With ωB97X-D3(BJ), we obtain for the gas-phase reaction Mo(N(CH3)2)4 + Si(OH)(NH2)3 → Mo(OSi(NH2)3)(N(CH3)2)3 + HN(CH3)2 (second reactant: a molecular model of a silanol on nitride; surface modeled: silicon nitride) a H-N distance (new bond in the second product) of 1.01 Å and a H-N Mayer bond order (new bond in the second product) of 0.98.
Calculations on the reactant complex of the gas-phase protolysis Ru(Me-amd)2(CO)2 + (CH3)2NNH2 → Ru(CH3N(CH3)NH)(Me-amd)(CO)2 + HMe-amd (singlet; HMe-amd: N,N'-dimethylacetamidine, Me-amd: N,N'-dimethylacetamidinate) with ωB97X-D3(BJ) yield a H-N distance (bond that the reaction forms) of 1.58 Å and a H-N Mayer bond order (bond that the reaction forms) of 0.19.
With ωB97X-D3(BJ), we obtain for the transition state of the gas-phase silylation Ni(Me-amd)2 + SiH4 → Ni(Me-amd)(SiH3) + HMe-amd (singlet path; HMe-amd: N,N'-dimethylacetamidine, Me-amd: N,N'-dimethylacetamidinate) a H-N distance (forming bond) of 1.63 Å and a H-N Mayer bond order (forming bond) of 0.18.
With ωB97X-D3(BJ), we obtain for the product complex of the gas-phase protolysis Nb((CH3)3CN)(N(CH3)2)3 + (CH3)3CNH2 → Nb((CH3)3CNH)((CH3)3CN)(N(CH3)2)2 + HN(CH3)2 (multiplicity = 1) a H-N distance (bond that the reaction forms) of 1.02 Å and a H-N Mayer bond order (bond that the reaction forms) of 0.94.
With ωB97X-D3(BJ), we obtain for the transition state of the gas-phase protolysis SiH3N(CH3)2 + (CH3)2NNH2 → SiH3NHN(CH3)2 + HN(CH3)2 (singlet path) a H-N distance (forming bond) of 1.24 Å and a H-N Mayer bond order (forming bond) of 0.51.